First-principles data

Calculations on initially bare diamond(100), with symmetric dimers (2×1), after adsorbing 7.9 HF per nm² (in-plane supercell area: 1.01 nm2) with r²SCAN+rVV10 (remark: from a provisional projection; r2SCAN+rVV10's magnetism here may be an artefact) yield a mean ICOHP for F-C pairs where the added F binds to 1 C of -11.76 eV and a mean F-C bond order (ICOBI) for added F bonded to 1 C of 0.87.
Calculations on an I-for-C substitution (IC) in beta-SiC (1E20 defects/cc, defect charge +1, free-carrier scattering off) with HSE06 (partly with r²SCAN force constants) + T-matrix and Boltzmann transport (remark: the same calculation in r2SCAN missed its lab check on dopants that give free carriers; the defect's scattering is probably a little low; may not be converged in the phonon mesh; from a small supercell, whose images affect the defect strongly) yield a reduction in lattice thermal conductivity at 300 K of 67 % and a Δ(1/κ) at 300 K of 3.7 m K/kW.
Calculations on the recoil ejection of F from the surface of hydroxylated monoclinic HfO2(001), with 7.6 bridging OH per nm², then modified (added HF: 0.9 per nm²) (F knocked outward at 0° to the surface normal, starting 0.08 Å below the highest atom, 1 F-Hf bond to the substrate, 1.06 nm² supercell at 0 K) with r2SCAN (remark: not checked against measurements) yield an unrelaxed removal energy of neutral F (all atoms fixed) of 7.17 eV.
Calculations on Pt on Si's site next to interstitial Na in diamond cubic Si (Fd-3m) (charge 0, spin 1/2, about C1 symmetry, nucleus: Pt with 4 Si at 2.32 to 2.38 Å and 1 Na at 2.67 Å, part of the defect and with the most spin) with DD-PBE0 on HSE06 geometries (remark: transition-metal guests' couplings missed their lab check; the ground state is unsure; much of the isotropic part may be the PAW potential's error; the orbital term is left out, and may be large) yield an isotropic hyperfine interaction a_iso with platinum-195 of -201 MHz.
With r²SCAN+rVV10//rev-vdW-DF2, we obtain for the dissociation of adsorbed CH3OH into CH3O* and H* on Ru(10-15) bearing 1.2 2,4-dimethylpentadienyl per nm² (1.69 nm² cell, dmpd: 2,4-dimethylpentadienyl) (remark: not checked against measurements) a reaction energy for separately adsorbed reactants and products of -0.84 eV.
With r²SCAN on r²SCAN+rVV10 geometries, we obtain for an O atom (in CO; bonded to C, and to 3 Ta of the surface) of reacted CO2 (split into CO (on Ta) and O (on Ta)) on bare Ta(110) surface (0.81 nm⁻² coverage) (remark: other products may be lower) a ground-state QTAIM charge of O of -1.24 e, a Q_Bader of O (final state, incl. core-hole charge) of -0.80 e and an increase in the adsorbate's Bader electron population with the core hole (an overestimate of the charge transfer) of 0.72.
Calculations on one CH4 molecule in non-crystalline As2Se3 (at rest in the deepest energy well of a single cell, centered 2.72 Å from the closest atom of the undisturbed matrix, with a closest contact of 3.02 Å between H and Se) with r²SCAN+rVV10 (remark: a learned potential made the glass) yield a guest harm. vib. freq. (highest, glass fixed) of 3110 1/cm, a guest harm. vib. freq. (2nd highest, glass fixed) of 3110 1/cm, a 3rd highest harmonic vibrational wavenumber of the guest in the rigid glass of 3110 1/cm, a 4th highest harmonic eigenfrequency of the guest with the glass immobilised of 2980 1/cm, a 5th highest harmonic eigenfrequency of the guest with the glass immobilised of 1520 1/cm and a 6th highest harmonic eigenfrequency of the guest with the glass immobilised of 1520 1/cm.
Calculations on ferroelectric orthorhombic (Pca2_1) Hf0.5Zr0.5O2(001) sandwiched between short-circuited Si-terminated CoSi2(001) electrodes (8 cation planes thick, ordered alloy, fluorite-type CoSi2 strained to fit the film, abrupt single-domain model, polarization counted from cubic fluorite, with 1/2 O added for each outermost cation at its top interface, polarized toward the top interface, planes counted from the interface that the polarization points away from) with r²SCAN+rVV10 (remark: not checked against measurements; the electrode is strained by up to 5.1%) yield a mean Bader charge per cation in cation plane 1 of 2.58 e, a mean Bader charge per cation in cation plane 2 of 2.67 e, a mean Bader charge per cation in cation plane 3 of 2.67 e, a mean Bader charge per cation in cation plane 4 of 2.67 e, a mean Bader charge per cation in cation plane 5 of 2.67 e and a mean Bader charge per cation in cation plane 6 of 2.67 e.
Calculations on the gas-phase oxidative addition Pt(acac)2 + N2H4 → Pt(acac)2(NH2)2 (acac: acetylacetonate) with ωB97X-D3(BJ) yield a Pt partial charge in the first reactant (Hirshfeld scheme) of 0.34 e, a d(N–N) of the reacting bond in the second reactant of 1.42 Å, a MBO of the reacting N–N bond in reactant 2 of 1.08 and a Hirshfeld charge of the reacting N atom in the second reactant of -0.23 e.
With rev-vdW-DF2, we obtain for Si3H8* ⟶ SiH3SiH2* + SiH3* on Ni/Si-terminated NiSi(111) with a PF3 areal density of 2.6 per nm² (periodic surface cell of 1.16 square nanometres) (remark: the layer rearranges into a higher form than its reference, and a lower one may exist; a lower path, on which other bonds change too, may exist) a length of the breaking Si-Si bond at the TS of 2.73 Å, a ν‡ (magnitude of the imaginary frequency, fixed slab) of 61 1/cm, a q_Bader(ads) at the TS of 0.01 e and a ZPE correction to Ea,fwd of -0.09 eV.
Calculations on the band of the Zr-O stretch of O bonded to Mo and Zr (mixed with the antisymmetric Zr-O stretch of O bonded to Mo and three Zr; Mo-O stretch of O bonded to Mo and three Zr; one mode per cell) at the reacting site after the step O-H* + MoO2Cl2 → O-MoO2Cl* + HCl on hydroxylated (-111) surface of monoclinic ZrO2 with 4.5 bridging OH groups per nm² (slab model with a cell area of 1.3 nm²) with rev-vdW-DF2 (remark: not checked against measurements; the product may have lower forms; less sure, as it couples to atoms that were held) yield a per-cell infrared absorption intensity for light polarized normal to the surface of 12 km/mol.
Calculations on the aqueous Si-O bond cleavage by the HF + H3O⁺ pair in the silylated oxide or low-k film cluster model Si(OH)3-OSi(CH3)3 (associative route in 1 M pre-associated etchant with 3 extra explicit solvent waters) with r²SCAN-D4/SMD//B3LYP-D4 (remark: this method missed its lab check) yield a relative Gibbs energy of intermediate 3 (adduct, 25 °C, separated reactants = 0) of 33.2 kJ/mol, a fourth transition-state free energy with respect to infinitely separated reactants (silicon–oxygen bond cleavage, 25 °C) of 37.7 kJ/mol and a free energy of the product complex with respect to the isolated reactants at 25 °C of 11.3 kJ/mol.
With r²SCAN with HSE06 band edges, we obtain for a Re-for-Be substitution (ReBe) in wurtzite BeO (No. 186) (dopant-favourable growth limit, (Δμ_Re, Δμ_Be) = (0, -3.48) eV with respect to the elements) (remark: not checked against measurements) a ΔEf(q = +1) with the Fermi energy at the VBM of 2.94 eV, a ΔEf(q = 0) with the Fermi energy at the VBM of 8.30 eV, a ΔEf(q = -1) with the Fermi energy at the VBM of 14.88 eV, a ΔEf(q = -2) with the Fermi energy at the VBM of 22.68 eV and a midgap formation energy of 7.72 eV.
Calculations on the reaction HCOOH* → COOH* + H* on Rh(100) with RPBE//rev-vdW-DF2 (remark: not checked against measurements) yield a reaction energy for separately adsorbed reactants and products of -0.40 eV.
Calculations on the reaction Mg-O + NH3 → Mg-NH2 + H-O of one molecule with one Mg-O bond in non-crystalline MgSiO3 (at a representative 2.19 Å Mg–O bond, with the attacked Mg coordinated by 6 O, and the leaving O by 1 Si and 3 Mg at 90°, 90° and 99° to that bond) with PBE0-D3(BJ) on r²SCAN+rVV10 geometries (remark: a learned potential made the glass; leaves out any barrier to the bond's final parting; a higher saddle may lie on the way) yield a calculated Γ-point band gap of the cell at the transition state of 5.59 eV.
Calculations on the reaction CH* → C* + H* on Al-terminated D023-ZrAl3(110) with r²SCAN+rVV10//rev-vdW-DF2 (remark: not checked against measurements) yield a reaction energy for separately adsorbed reactants and products of 0.78 eV.